r2SCAN gives Sc₃Rh₄Ga₂ (#164) a nearest neighbours (Sc–Rh) of 2.60 Å and a nearest neighbours (Rh–Ga) of 2.67 Å.

r²SCAN+rVV10 shifted to the HSE06 gap predicts that C2H4AgN3S2 (P21/c) has a refractive index at long wavelengths of 1.98, an electronic permittivity of 3.91, a refractive index at 589 nm of 2.04, a birefringence at long wavelengths of 0.138, a birefringence at 589 nm of 0.155 and a Abbe number of 21.